| Compound | Space group | Case | Method | CBM depth below vacuum [eV] |
|---|---|---|---|---|
| Ba2ZrTiO6 | Fm-3m | (100) surface, ending in ZrTiO4 over Ba2O2, from the bulk band edges | r²SCAN | 3.53 |
| triclinic C₂₈H₂₈CdCl₂N₈ | P-1 | (100) face, outermost layer a half layer of H, subsurface CH, CH (out of C₂H₃Cl), C (out of 3 C), H, C, CH, 2 C (out of 3 C), CH₂Cl (out of C₂H₃Cl), H, H, H, C₂N₂, a half layer of H and H, from the bulk band edges | r2SCAN+rVV10 | 1.47 |
| UP2S7 | Fddd | (111) surface, ending in 2 S over S, from the bulk band edges | r2SCAN+rVV10 | 5.43 |
| tetragonal magnesium gallium tin arsenide (MgGa₂SnAs₄) | I-42m | (101) face, outermost layer a half layer of Mg, subsurface As, from the bulk band edges | r2SCAN+rVV10 | 3.99 |